DFT results

## Mn2NiMoO6 [R3]
SevenNet-0 (machine-learned potential) results
remark: doubtful: it relaxed to a cell whose proportions differ from the given one's by over 8%
volume: 11 Å³ per atom

## Co3Ni5 [I-4m2, No. 119]
HSE06 results
density of states within about 0.2 eV of the Fermi level: 0.224 states/eV per atom
spin polarisation near the Fermi level: -11.67 %
largest spin moment on one atom: 2.247 μB